transition-state theory on rev-vdW-DF2//r2SCAN+rVV10 (no better than guessing on published processes) gives the initial uptake of bis(ethylcyclopentadienyl)ruthenium after the inhibitor butanethiol (100 Pa; a full layer wherever it stays) on bare TiN(100) versus amorphous Si3N4 with 4.3 NH2 and 4.3 NH per nm² (precursor at 10 Pa) (remark: this method missed its lab check on sticking probabilities; first steps on ideal surfaces, not a film's selectivity; one patch of a glass that a learned potential made; the slab has a lower form; this approach missed its lab check on selectivity; uptake on Si3N4 is rough; uptake on TiN(100) is rough) a base-10 logarithm of the TiN(100)-to-Si3N4 uptake rate ratio at 150 °C of -26.3, a base-10 logarithm of the TiN(100)-to-Si3N4 uptake rate ratio at 250 °C of -21.1 and a base-10 logarithm of the TiN(100)-to-Si3N4 uptake rate ratio at 350 °C of -17.7.